HSE06 gives an H interstitial defect near the Al$_2$O$_3$–Al$_{0.25}$Ga$_{0.75}$N(0001) interface (0.9 Å inside Al$_{0.25}$Ga$_{0.75}$N from interface 2, where its N face (000-1) meets Al$_2$O$_3$, charge +1 geometry bonded to 1 N, charge -1 geometry bonded to 2 Al) (remark: one site in one model; its depth differs with its charge; this method missed its lab check; includes rebonding) a mass-weighted displacement ΔQ between the charge states (+1/-1) of 6.8 amu^½ Å. DD-r2SCAN gives P on Al's site in wurtzite AlN in P63mc (net spin 1 μB at charge -1 and 0 μB at charge -2) (remark: one charge is never the lowest (negative U)) a mass-weighted displacement ΔQ between the charge states (-1/-2) of 1.51 amu^½ Å and a largest displacement of an atom between the charge states (-1/-2) of 0.21 Å.